Calculated properties

Crystal; Space group; Method; Remark; E_mix (ref. SrGeH6 and SrSiH6, both R-3m) [meV/atom]
Sr2SiGeH12; R-3m; revM06; doubtful: the cell and its end members may not have kept one structure; 1.249